Computed values

We ran r²SCAN+rVV10 on the (011̄2) surface of rhombohedral Cs₂Nd₂SSe₃ (R3̄m) and found that its specific surface energy is 0.44 J m-2.
When the (20-1) surface of Nd3TaN4 (C2/c) is calculated with r²SCAN (remark: on (20−1), with the saddle 0.35 eV below the gas), the ΔE‡_diss from NH₃(g) (r²SCAN) is 0.00 eV.
When the (112) surface of tetragonal BaGe₂LaPd₄Si₂ (P4/mmm) is calculated with r²SCAN, the electron work function is 3.65 eV.
We ran HSE06 on CuZn2GaS4 (I-42m) and found that its calculated electronic band gap is 2.58 eV.
When Ge7V3O20 (Cmmm) is calculated with r²SCAN+U, the energy above the convex hull of competing phases is 6 meV/atom.
We ran r²SCAN on hexagonal B₂MgNi₃ (P6₂22) and found that its crystal density is 6.26 g/cm^3, its energy above the convex hull of competing phases is -118 meV/atom, its cohesive energy is 5.07 eV atom⁻¹ and its electronic DOS g(EF) is 0.21 per eV per atom.
When monoclinic Cs₂NdS₄Sc (P2/c) is calculated with r²SCAN+rVV10, the crystal density is 4.29 g/cm^3 and the energy above the convex hull of competing phases is 24 meV/atom.
When orthorhombic Cs₂Te₂ (Pbam) (start: HSE06) is calculated with G₀W₀@HSE06 (with r²SCAN's spin-orbit coupling added), the minimum direct G0W0 band gap with spin-orbit coupling (HSE06 starting point) is 2.72 eV and the difference between the lowest direct and fundamental band gaps (E_dir − Eg) from G₀W₀ on top of HSE06, including SOC is 0.09 eV.
We ran HSE06 with spin-orbit coupling on CsTh2AsP2 (P-3m1) and found that its difference between the direct and fundamental band gaps (HSE06+SOC) is 0.13 eV and its spin–orbit lowering of the HSE06 gap Eg is 0.11 eV.
When orthorhombic AgCuRbTe₄V (Ama2) is calculated with r²SCAN, the bulk modulus K is 18 GPa.
When monoclinic GdHf₃O₂₄TaTi₇ (Pm) is calculated with r²SCAN, the crystal density is 6.19 g/cm^3, the energy above the convex hull of competing phases is 49 meV/atom and the cohesive energy is 7.10 eV atom⁻¹.
When the (01-11) surface of Al2V4O9 (P-3c1) is calculated with r²SCAN, the specific surface energy is 1.72 J m-2.
We ran r²SCAN on cubic C₃Cr₄ (Pm3̄m) and found that its atomic volume is 9.7 Å³ per atom.
We ran PBEsol on Cs2BiGaGeSe3 (P-1) and found that its magnetization M is 0.00 μB per atom.
We ran a learned potential, on slabs that it relaxed and DFT didn't on cubic BiO₆Y₃ (Ia3̄) and found that its average surface energy of the equilibrium crystal shape from slabs relaxed with a machine-learned potential rather than DFT is 0.91 J m-2, its Wulff area fraction of the main facet family from slabs relaxed with a machine-learning potential but not with DFT is 100 %, its equilibrium crystal shape (ECS) flatness (slabs relaxed by ML potential, not DFT) is 1, its elongation of the equilibrium crystal shape from slabs relaxed with a machine-learned potential rather than DFT is 1 and its sphericity of the equilibrium crystal shape from slabs relaxed with a machine-learning potential rather than DFT is 0.85.
We ran r²SCAN on monoclinic O₁₁Ru₄Sr₄ (Pm) and found that its atomic volume is 12.8 Å³ per atom.